{"formula": "intermetallic ScTiAuGa", "sg": "No. 99", "xc": "HSE12", "electronic density of states near the Fermi level (within about 0.2 eV) [states/eV per atom]": 0.502, "average vF [10⁵ m/s]": 4.841}
{"formula": "Pt", "sg": "Fm-3m", "case": "+1% uniaxial strain along [111]", "experimental value": "unstrained Pt (Fm-3m): plasma energy 6.6 eV (300 K, infrared Drude fit), plasma energy 5.1 eV", "xc": "r2SCAN", "electronic density of states near the Fermi level (within about 0.2 eV) [states/eV per atom]": 1.749, "average vF [10⁵ m/s]": 4.291, "ħω_p (directional average) [eV]": 8.963, "ωp (basal plane) [eV]": 9.094, "Drude plasma energy ħω_p along the c axis [eV]": 8.693, "⟨ρλ⟩ (orientational average) [10⁻¹⁶ Ω m²]": 3.568}
{"formula": "ScRh2NiB", "sg": "P4/mmm", "case": "+1.5% biaxial strain in the (110) plane", "xc": "HSE06", "electronic density of states near the Fermi level (within about 0.2 eV) [states/eV per atom]": 0.040, "E(ε) − E(0) [meV atom⁻¹]": 6.444, "average in-plane stress (tensile positive) [GPa]": 5.272}
{"formula": "ScNbFe4", "sg": "F-43m", "xc": "WC", "electronic density of states near the Fermi level (within about 0.2 eV) [states/eV per atom]": 0.891, "spin polarization near the Fermi level [%]": -11.26, "max. atomic spin moment ms [Bohr magnetons]": 1.827}